1. orthorhombic Sr3ONF (space group Imm2): HSE calculated minimum vertical gap between the valence and conduction bands 2.58 eV, calculated E_g (with SOC) 2.46 eV
2. cubic Ba3AgN (space group Pm-3m): GGA-PBEsol atomic volume 32.6 A^3/atom